{"formula": "Mg2Cd4S4TeSe", "sg": "Cm", "xc": "hybrid DFT (HSE06)", "volume per atom [Å³ per atom]": 27}
{"formula": "Pb3Sn2Se5 (lead tin selenide)", "sg": "R-3m", "xc": "PET-OMAD-S (machine-learned potential)", "volume per atom [Å³ per atom]": 28}
{"formula": "Li4CuNBr2", "sg": "Immm", "xc": "DFT (PBEsol)", "computed Eg [eV]": 1.1}
{"formula": "La2NiZnO6", "sg": "C2/m", "case": "neutral Zn vacancy, 40-atom cell, from the pure elements", "xc": "DFT (r2SCAN)", "E_form [eV]": 5.5}
{"formula": "Ir2O2F3", "case": "thin film exposing the (001) face, ≈11-Å-thick layer with the outermost F substituted by Br, indices in the ordered crystal's lattice basis", "xc": "DFT-LDA", "work function Φ [eV]": 6.1}
{"formula": "TaW2Mo8 intermetallic", "sg": "C2/m", "case": "(110) surface plane, film thickness 12.4 Å", "xc": "MACE-MPA-0 (machine-learned potential)", "surface energy per unit area [J/m²]": 3.3}
{"formula": "Sc6Al2N (scandium aluminum nitride)", "sg": "Fm-3m", "xc": "DFT (r2SCAN)", "lattice parameter along the a axis [Å]": 8.866, "ρ_calc [g/cm^3]": 3.219, "mean nearest-neighbour distance [Å]": 2.388, "mean nearest-neighbour distance of Sc [Å]": 2.174}
{"formula": "NaP", "case": "(001) film, about 10 Å thick, with Li for the outermost Na", "xc": "hybrid DFT (HSE06)", "computed Eg [eV]": 2.1}
{"formula": "θ-CuGa2", "sg": "P4/mmm", "xc": "DFT-LDA", "average DOS within approximately ±0.4 eV of the Fermi level [states/eV per atom]": 0.250}
{"formula": "Nb2WCN2(11-20) surface", "sg": "P-6m2", "case": "film thickness 8.8 Å", "xc": "hybrid DFT (HSE06)", "computed Eg [eV]": 0.0}
{"formula": "Mo3SnS6Se2", "sg": "P3m1", "case": "As substituting for S (site 2 of 6), 1 in 18", "xc": "r²SCAN+rVV10", "average DOS within approximately ±0.4 eV of the Fermi level [states/eV per atom]": 0.131}
{"formula": "ordered ZnS0.5Te0.5", "sg": "R3m", "case": "Sb_S (site 1 of 2), substituted fraction x = 1/8", "xc": "DFT-LDA", "remark": "doubtful", "net magnetic moment of the simulation cell (spin only) [μ_B]": 0.000, "maximum spin magnetic moment on a single atom [μ_B]": 0.000}
{"formula": "TaAu5 intermetallic", "sg": "P-62m", "xc": "DFT (r2SCAN)", "lattice parameter along the a axis [Å]": 4.962, "cell parameter along the c axis [Å]": 4.875, "ρ_calc [g/cm^3]": 18.62, "mean nearest-neighbour distance [Å]": 2.807, "shortest interatomic contact [Å]": 2.750}
{"formula": "SrAg2GaSn", "sg": "I4mm", "case": "In substituting for Ag, 1 in 10", "xc": "r²SCAN+rVV10", "average DOS within approximately ±0.4 eV of the Fermi level [states/eV per atom]": 0.381}
{"formula": "CsCrSe2", "sg": "R-3m", "case": "(11-20) surface, 9.6 Å film", "xc": "HISS", "magnetic moment [μB per atom]": 0.8}
{"formula": "Zr2VTe6 (zirconium vanadium telluride)", "case": "neutral Vac_Te (next to 1 V and 2 Zr) in a sheet, 27-atom supercell", "xc": "DFT (PBEsol)", "thickness d from the bottommost to the topmost atom [Å]": 3.829, "avg. 1NN radial relaxation around the defect (+ outward, − inward) [Å]": 0.284, "displacement d_max of the most displaced host atom [Å]": 0.352}
{"formula": "Zr2Ni4InGa intermetallic", "sg": "P-3m1", "case": "(10-10) surface plane, film thickness 10.8 Å", "xc": "vdW-DF2", "remark": "doubtful: it includes the strain energy of another functional's geometry", "surface energy per unit area [J/m²]": 1.6}
{"formula": "Pb4Sn3S5Se2", "sg": "Cm", "case": "neutral Pb_Sn (site 3 of 3), 42-atom simulation cell, with respect to the elemental phases", "xc": "DFT (PBEsol)", "E_form [eV]": -0.2}
{"formula": "NbSnS2Se2", "sg": "P-3m1", "case": "neutral V_Se, 24-atom simulation cell, with respect to the elemental phases", "xc": "r²SCAN+D3(BJ)", "E_form [eV]": 2.2}
{"formula": "Ti2VSi3 (titanium vanadium silicide)", "sg": "Amm2", "xc": "DFT (PBEsol)", "lattice parameter along the a axis [Å]": 3.544, "lattice constant b [Å]": 3.743, "cell parameter along the c axis [Å]": 12.40, "ρ_calc [g/cm^3]": 4.663, "mean nearest-neighbour distance [Å]": 2.582, "shortest interatomic contact [Å]": 2.578}
{"formula": "In6AlP2As5", "sg": "R3m", "case": "Si_As (site 5 of 5), 6.67% Si substitution", "xc": "DFT (r2SCAN)", "lattice parameter along the a axis [Å]": 4.237, "cell parameter along the c axis [Å]": 72.52, "mean distance between the dopant and its 4 nearest neighbours [Å]": 2.517, "volumetric strain based on volume per atom [%]": -0.069}
{"formula": "IrF3 (iridium fluoride)", "sg": "R-3c", "case": "(11-20) surface plane, film thickness 12.4 Å", "xc": "rMS-RPBEl", "E_vac − E_VBM [eV]": 6.3}
{"formula": "Nb3Cr intermetallic", "sg": "Fm-3m", "xc": "DFT (PBEsol)", "computed Eg [eV]": 0.0}
{"formula": "Sr6IrRhC6P4N2", "sg": "Pm", "xc": "DFT (PBEsol)", "Hill shear modulus [GPa]": 17.12, "E_Hill [GPa]": 43.53, "maximum phonon frequency at Γ (simulation cell) [cm^-1]": 1781, "mixing energy relative to Sr3IrC3P2N and Sr3RhC3P2N in the Pm structure [meV atom⁻¹]": -5.739, "Voigt-Reuss-Hill Poisson ratio ν_VRH": 0.272, "polycrystalline P-wave velocity [km s⁻¹]": 3.592}